* YZrGe (space group I4/mmm), (001) surface, 7.9 Å film: DFT (PBEsol) density of states within about 0.2 eV of the Fermi level 0.983 states/eV per atom
* Ru5Pt2 (space group Immm), (010) surface, 7.6 Å film: r2SCAN meta-GGA work function 5.06 eV
* RhZn8(110) surface (space group I4/mmm, No. 139), 11.5 Å film: DFT-LDA (remark: doubtful: it includes the strain energy of another functional's geometry) surface energy 1.50 J/m2
* Ti3Sb (space group I4/mmm), Pb substituting for Sb, 1 in 9: HSE06 hybrid DFT density of states within about 0.4 eV of the Fermi level 0.581 states/eV per atom, spin polarisation near the Fermi level 14.23 %, net spin moment of the cell 5.564 μB, largest spin moment on one atom 1.341 μB
* Pt7In (space group Fm-3m, No. 225), lead dopant on an indium site, 1 in 4: optPBE-vdW substitution energy 1.16 eV
* NaCuTiF6 (space group P312, No. 149): DFT (PBEsol) electron effective mass 4.91 m_e
* Ag5CuAu (space group P2/m, No. 10): SCAN+rVV10 density of states within about 0.4 eV of the Fermi level 0.252 states/eV per atom
* Rb2PdBr4Cl2(101) surface (space group I4/mmm, No. 139), 5.9 Å film: HSE06 hybrid DFT electron affinity 4.92 eV
* Cu2In2TeS3 (space group C2): HSE06 hybrid DFT energy of mixing from CuInS2 and CuInTe2 in the I-42d structure 29.09 meV/atom
* Cs2NiH4 (space group I4/mmm), (100) surface, 15.2 Å film: r2SCAN meta-GGA surface energy 0.21 J/m2
* ZnCd3Hg6S4Te6 (space group Pm, No. 6): Stillinger-Weber (force field) shear modulus (Hill average) 19.18 GPa, Young's modulus (Hill average) 50.99 GPa, highest zone-centre vibration of the computed cell 399.3 cm⁻¹, energy of mixing from Cd2Hg3S2Te3 and Zn2Hg3S2Te3 in the R3m structure -6.578 meV/atom, Poisson's ratio (Hill average) 0.329, longitudinal speed of sound in a polycrystal 3.266 km/s
* Fr2NiCl6(110) surface (space group Fm-3m, No. 225), 3.6 Å film: HISS+SOC (remark: doubtful: it includes the strain energy of another functional's geometry) surface energy 0.12 J/m2
* Sc3Cu6Ga5 (space group C2/m, No. 12), neutral interstitial scandium, 28-atom cell: r2SCAN+SOC density of states within about 0.4 eV of the Fermi level 0.422 states/eV per atom
* ordered GaP0.2As0.8(100) surface (space group Imm2, No. 44), 7.9 Å film: r2SCAN meta-GGA ionization potential 5.28 eV
* Zr2VN2(110) surface (space group C2/m, No. 12), 8.2 Å film: r2SCAN+rVV10 density of states within about 0.2 eV of the Fermi level 0.597 states/eV per atom
* Pt2SSe2Te (space group P21), sheet, 3 layers: r2SCAN+rVV10 cleavage energy 0.44 J/m2